compound & symmetry & theory & result \\
\hline
Co4AuSn5 & P4/mmm & DFT (PBEsol) & formation energy per atom 0.09 eV atom⁻¹ \\
rhombohedral Ga7NAs6 & R3m, no. 160 & PET-OMat-S (machine-learned potential) & volume 22.1 Å³ per atom \\